Calculated properties

| Formula | Symmetry | Theory | Result |
|---|---|---|---|
| Ba2YFeO6 | Fm-3m | r2SCAN+U | first moment of the normalized barium partial phonon density of states 107 cm^-1; first moment of the normalized yttrium partial phonon density of states 199 cm^-1; first moment of the normalized iron partial phonon density of states 332 cm^-1; first moment of the normalized oxygen partial phonon density of states 371 cm^-1 |
| half-Heusler TmNiBi | - | r²SCAN | mean vibrational frequency 124 cm^-1; first-moment Debye temperature 238 K; largest gap in the vibrational density of states (VDOS) 9 cm^-1; vibrational energy at 0 K 23.1 meV per atom; gravimetric heat capacity at constant volume (298 K) 0.166 kJ/(kg K) |
| GdPS | No. 62 | r²SCAN | mean vibrational frequency 209 cm^-1; first-moment Debye temperature 402 K; largest gap in the vibrational density of states (VDOS) 50 cm^-1; vibrational energy at 0 K 38.9 meV per atom; gravimetric heat capacity at constant volume (298 K) 0.308 kJ/(kg K) |
| Mg4B6O12S | No. 217 | r²SCAN | first moment of the normalized magnesium partial phonon density of states 331 cm^-1; first moment of the normalized boron partial phonon density of states 839 cm^-1; first moment of the normalized oxygen partial phonon density of states 587 cm^-1; first moment of the normalized sulfur partial phonon density of states 262 cm^-1 |